Simulation summary

Si(110) covered with hydrogen except at the reacting site, band of the symmetric Si-H stretch of SiH3 bonded to Ge (2 modes per cell) at the reacting site after the step Si2H6(g) → SiH3* + SiH3* (at two bonded surface atoms (bare Ge and bare Ge)), 1.3 nm² supercell
functional: DFT (PBEsol)
remark: not checked against measurements; the product may have lower forms
surface-normal component of the infrared intensity per cell: 34 km/mol